First-principles data

[r²SCAN] Ti₃Te [Pm-3n, #223], neutral point defect V_{Te}, 32-atom supercell: mean outward shift of the defect site's first shell of neighbours = 0.033 Å, largest shift of a host atom = 0.067 Å
[PBEsol] D019 Ti3Sn [P63/mmc], Mn substituting for Sn, 16.7% Mn: density of states within about 0.4 eV of the Fermi level = 1.213 states/eV per atom, spin polarisation near the Fermi level = 3.20 %, net spin moment of the cell = 2.894 μB, largest spin moment on one atom = 2.920 μB
[PBEsol] TiAl2 [Cmmm], Ag substituting for Ti, 12.5% Ag: density of states within about 0.4 eV of the Fermi level = 0.479 states/eV per atom
[r²SCAN+D3(BJ)] PdTeI₂ [P2₁/m, #11]: lattice constant a = 7.005 Å, lattice constant b = 4.027 Å, lattice constant c = 9.344 Å, density = 6.580 g/cm³, mean distance to the nearest neighbour = 2.787 Å, mean distance from Te to its 3 nearest neighbours = 2.685 Å
[HSEsol] NbTi₂SnS₈ [C2, #5], point defect In_{Ti} (site 1 of 2), 1 in every 8 substituted: density of states within about 0.4 eV of the Fermi level = 0.184 states/eV per atom
[PBEsol] K2Se5 [C2/m], (010) surface, 12.4 Å film: surface energy = 0.29 J/m²
[DD-r²SCANH+SOC] Ga₄Al₂P₃Sb₃ [Cm, #8]: computed widest gap near the Fermi level = 1.165 eV, computed gap between filled and empty levels = 1.165 eV
[optB86b-vdW] Ca₂AgZn₃Sn₄ [C222, #21], point defect Ga_{Sn} (site 2 of 3), 1 in every 12 substituted (remark: doubtful: it includes the strain energy of another functional's geometry): substitution energy = -0.18 eV